| Crystal | Space group | Case | Functional | Remark | Result |
|---|---|---|---|---|---|
| lanthanum niobium oxide La$_3$NbO$_7$ | C222$_1$ | strontium on the lanthanum site (6-fold site), x_Sr = 8.33% | r²SCAN | - | lattice constant a 7.794 Å; cell length b 11.04 Å; c lattice constant 7.839 Å; average distance from the impurity site to the 6 nearest atoms 2.615 Å; atomic volume change ΔΩ/Ω$_0$ 0.294 % |
| barium bismuth oxide Ba$_4$Bi$_2$O | P2$_1$/m | neutral hydrogen in an interstitial position, 28 atoms/cell | AK13 | doubtful: the moment doesn't fit the electron count, so bands are partly filled on this k-mesh | net μ$_{spin}$ per cell 0.731 μ_B; largest atomic spin magnetic moment 0.103 μ_B |
| indium aluminum nitride InAl$_7$N$_8$ | Cm | - | revPBE0 | - | calculated widest DOS gap near the Fermi level E$_F$ 5.319 eV; calculated electronic gap between occupied and empty levels 5.319 eV |
| MnFe$_2$ intermetallic | Fmmm | (001) facet, 17.9 Å thick film | LDA | - | work function 4.92 eV |
| cesium tin fluoride Cs$_2$SnF$_6$ | P$\bar{3}$m1 | - | LDA | - | volume per atom 17.3 A^3/atom |
| (101) L10 VRh surface | - | 8.7 Å thick film | WC | - | DOS near E$_F$ (about ±0.2 eV) 1.237 states/eV per atom |
| AgIn$_3$Sb$_2$Te$_2$ | P$\bar{4}$m2 | mercury on the indium site (next to 2 Sb and 2 Te), sublattice concentration 1/12 | GGA-PBEsol | - | substitution energy E$_{sub}$ 0.56 eV |
| Pt$_3$GeBi$_5$ | - | (10$\bar{1}$0) slab, slab thickness of about 11 Å, surface indexed in the ordered cell | LDA | - | DOS near E$_F$ (about ±0.2 eV) 0.586 states/eV per atom |
| zinc tin oxide ZnSnO$_3$ | R3m | two-dimensional crystal, 1 layer thick | HSE06+D3(BJ) | doubtful: it includes the strain energy of another functional's geometry | formation energy from the elements -1.42 eV atom⁻¹ |
| MgScCu2 | P63/mmc | (10-10) surface, 11.4 Å film | r²SCAN+rVV10 | - | work function 3.78 eV |
| BaCuBi | I41md | (110) surface, 6.6 Å film | HISS | doubtful: it includes the strain energy of another functional's geometry | surface energy σ 0.50 J m-2 |
| Hf3MoN4 | C2/m | - | SOGGA | - | calculated band gap E$_g$ 0.00 eV |
| potassium lithium mercury fluoride KLiHgF$_6$ | P312 | neutral helium in an interstitial position, relative to the pure elements, supercell of 27 atoms | GGA-PBEsol | - | E$_f$ 0.17 eV |
| Hf$_5$Ge$_3$N | P6$_3$/mcm | neutral germanium-site vacancy, relative to the pure elements, supercell of 36 atoms | HSE | doubtful: it includes the strain energy of another functional's geometry | E$_f$ 3.71 eV |
| Ta6Ru5Rh | C2/m | (100) surface, 6.2 Å film | HSE | - | work function 4.63 eV |
| RhPtAl$_2$ intermetallic | Cmmm | neutral aluminum-on-platinum antisite, 32 atoms/cell | WC | - | DOS near E$_F$ (about ±0.4 eV) 0.339 states/eV per atom |